First-principles data

RbPdRu2O8 [C2/m]
functional: r2SCAN shifted to the HSE06 gap
refractive index at long wavelengths: 3.47
electronic permittivity: 12.0
refractive index at 589 nm: 2.49
birefringence at long wavelengths: 1.107
birefringence at 589 nm: 1.079
onset of direct absorption at 1 per μm: 1.19 eV

KPbScBr6 [P-31c]
functional: r2SCAN shifted to the HSE06 gap+SOC
refractive index at long wavelengths: 1.93
electronic permittivity: 3.71
refractive index at 589 nm: 2.00
birefringence at long wavelengths: 0.081
birefringence at 589 nm: 0.103
Abbe number: 17